HSE06 (CP2K, on relaxed structures, mesh: 1, spin orbit: False) run on As hopping along Si¹⁺-Si²⁺-O at a Si(110)/SiO2 interface, model C (entry 38: Si-Si 2.36 Å, Si-O-Si 139°) at -1.2% strain finished: hop reaction energy (EFS − EIS) = 0.610 eV
HSE06 (VASP, on a learned potential's structure, mesh: 2) run on Si⁰→Si³⁺→O jump of boron in Si(001)/SiO2 interface model A with net charge +1 (entry 5: Si-Si distance 2.33 Å, Si-O-Si angle 131°) finished: hop reaction energy (EFS − EIS) = -0.700 eV
HSE06 run on Ge migration along the Si¹⁺–Si¹⁺–O path at the Si(110)/SiO2 interface under -0.1% strain (model A, entry 61, Si–Si bond length 2.31 Å, Si–O–Si bond angle 150°) finished: hop reaction energy (EFS − EIS) = 0.120 eV
r2SCAN (VASP, relaxed, arrangements: 3) run on Si hopping along O-Si⁴⁺-O in amorphous SiO2 with an oxygen vacancy (around 13: Si-O-Si 120° and 151°) finished: hop reaction energy (EFS − EIS) = -0.07 eV
HSE06 (VASP, on relaxed structures, arrangements: 3, mesh: 1, relaxer: hse06) run on carbon diffusion via Si⁰-Si³⁺-O in Si(110)/SiO2 interface model H (entry 38, d(Si-Si) = 2.33 Å, ∠Si-O-Si = 137°) finished: hop reaction energy (EFS − EIS) = 4.08 eV
r2SCAN (VASP, relaxed, arrangements: 3) run on Na hop along Si²⁺-O-Si²⁺ at Si(001)/SiO2 (interface model B, across site 15, ∠Si-O-Si = 143°, q = +1) finished: hop reaction energy (EFS − EIS) = -0.01 eV
HSE06 run on hydrogen hopping along the O-Si⁴⁺-O unit at site 12, with Si-O-Si bond angles of 136° and 139°, in model A of the SiO2/Si(001) interface (net charge +1) finished: hop reaction energy (EFS − EIS) = 0.520 eV
HSE06 (VASP, on relaxed structures, cutoff ev: 600, hybrid on mesh: True, spin orbit: False) run on single Ga hop via Si⁰-Si²⁺-O (Si(001)/SiO2 interface, model A, entry #32, r(Si-Si) = 2.36 Å, θ(Si-O-Si) = 142°) finished: hop reaction energy (EFS − EIS) = -1.75 eV
r2SCAN (VASP, relaxed, arrangements: 3) run on Li hopping along Si²⁺-O-Si²⁺ at a Si(001)/SiO2 interface, model B (across 15: Si-O-Si 143°) with charge +1 finished: hop reaction energy (EFS − EIS) = -0.120 eV
HSE06 run on S migration along the Si⁰–Si²⁺–O path at the Si(001)/SiO2 interface (model B, entry 30, Si–Si bond length 2.37 Å, Si–O–Si bond angle 143°) finished: hop reaction energy (EFS − EIS) = 2.29 eV